Simulation summary

With BEEF-vdW, we obtain for a (110)-oriented slab of GaOSc₃ (about 13 Å thick (on the ordered crystal's own axes)) a work function of 3.25 eV. Calculations on a neutral Te-on-Ga antisite in a sheet of GaInTe₂ (36-atom cell) with DFT-HSE06 yield a work function of 4.70 eV. Calculations on the (101) surface of PtAl4Ge (space group P4/mmm) (13.8 Å film) with DFT-HSE06 (remark: doubtful) yield a work function of 3.97 eV. With HISS, we obtain for a (001)-oriented slab of Al₂CoY (about 14 Å thick, with Ga for the outermost Al) a work function of 4.22 eV. Calculations on the (10-10) surface of Mg3Y3Ir2Au (space group P-62m) (19.1 Å film) with r2SCAN+SOC yield a work function of 2.97 eV. With DFT-HSE06, we obtain for a (010) film of Sc6Au5Ag (about 7 Å thick ({110} on the underlying cubic axes)) a work function of 3.61 eV. With DFT-PBEsol, we obtain for the (010) surface of Al₃Sr₂Zn (space group Cm, #8) (9.4 Å film) a work function of 3.43 eV. With DFT-PBEsol, we obtain for the (100) surface of BaCoSi₂ (space group Pmmn, #59) (5.8 Å film) a work function of 3.22 eV. With HSE12s, we obtain for the (101̄0) surface of NbV₂ (space group P6₃/mmc, #194) (13.1 Å film) a work function of 3.89 eV. Calculations on the (101̄0) surface of Co₃GeHf₂ (space group P6₃/mmc, #194) (8.6 Å film) with DFT-r2SCAN yield a work function of 4.07 eV. Calculations on the (101) surface of La₂O₂Sb (space group I4/mmm, #139) (11.5 Å film) with DFT-PBEsol (remark: doubtful: the cells may differ in a second way, such as a distortion that only some of them made, so their differences needn't come from the stated change) yield a work function of 2.01 eV. Calculations on the (001) surface of Hf₄N₅Ti (space group I4/m, #87) (6.7 Å film) with DFT-r2SCAN yield a work function of 2.13 eV.